First-principles data

orthorhombic ZnGeN$_{2}$
functional: PBE
mean electron effective mass: 0.17 m_e

RbOH (space group Cmcm)
functional: optB86b-vdW
mean electron effective mass: 0.44 m_e

AlB$_{3}$N$_{3}$Sb (space group Imm2)
functional: rev-vdW-DF2
mean electron effective mass: 0.56 m_e

SnGe$_{2}$N$_{4}$ (space group Pm), uniaxial strain ∥ [100]: -2.25%
functional: PBE
mean electron effective mass: 0.18 m_e

TaNbO5 (space group Pm), +1% uniaxial strain along [001]
functional: PBE
mean electron effective mass: 0.67 m_e

Al$_{2}$B$_{3}$N$_{5}$ (space group R3m), uniaxial strain ∥ [0001]: +1.5%
functional: PBE
mean electron effective mass: 0.46 m_e

ScInAlN$_{3}$ (space group P3m1)
functional: LDA
mean electron effective mass: 0.53 m_e

Hf$_{2}$ZrS$_{2}$Se$_{4}$, 2D sheet
functional: optB86b-vdW
remark: doubtful
mean electron effective mass: 0.42 m_e

CaMg$_{2}$Sb$_{2}$ (space group P$\bar{3}$m1), in the unit cell of CaMg$_{2}$Bi$_{2}$
functional: r2SCAN
mean electron effective mass: 0.31 m_e

ordered GeSn$_{1.5}$Si$_{0.5}$N$_{4}$ (space group Pm), under biaxial strain of +0.75% in the (100) plane
functional: PBE
mean electron effective mass: 0.17 m_e

PbAl$_{2}$ZrO$_{6}$ (space group P4/mmm), in the unit cell of BaAl$_{2}$ZrO$_{6}$
functional: PBE
mean electron effective mass: 0.70 m_e

rocksalt NaBr (space group Fm$\bar{3}$m), under 1.5 GPa pressure
functional: RPBE
mean electron effective mass: 0.34 m_e

GeSe, 2D sheet, in-plane uniaxial ε = +1.6%, ⊥ shortest lattice translation, other dimensions kept constant
functional: PBEsol
remark: doubtful: the k-points may have missed a band edge, or a crossing of bands
mean electron effective mass: 0.31 m_e

ferruccite (NaBF4) (space group Cmcm)
functional: LDA
mean electron effective mass: 0.62 m_e

InGaO3 (space group R32), +2% biaxial strain in the (0001) plane
functional: PBEsol
mean electron effective mass: 0.16 m_e

CsPbCl$_{2}$Br (space group P4/mmm), ε = -3% along [100], all other strain components zero
functional: PBEsol
mean electron effective mass: 0.19 m_e